Computed values

Q: What does r²SCAN+rVV10 give for a neutral N atom on Si's site in hydrogen-terminated Si(001)-2×1 surface with an in-plane strain of −3.0% (2.22 nm² supercell) (remark: includes a rearrangement of the surface)?
A: The mean length of the N atom's bonds to the host (in the top atomic layer) is 1.95 Å, the mean length of the N atom's bonds to the host (in the third atomic layer (between the dimer rows)) is 1.82 Å, the mean length of the N atom's bonds to the host (in the third atomic layer (under a dimer row)) is 1.80 Å, the mean length of the N atom's bonds to the host (in the fourth atomic layer (between the dimer rows)) is 1.83 Å, the mean length of the N atom's bonds to the host (in the fourth atomic layer (under a dimer row)) is 1.96 Å and the mean length of the N atom's bonds to the host (in the sixth atomic layer) is 1.83 Å.

Q: What does r²SCAN+rVV10 give for a neutral N atom on Si's site in clean 2×1 Si(001) with all top-layer sites occupied by phosphorus (2.36 nm² surface cell)?
A: The ⟨d(N–host)⟩, layer 9 is 1.84 Å.